La3Mn2N5 (Immm), (010) surface, 3.7 Å film by r2SCAN (remark: not the ground state) → computed band gap 0.00 eV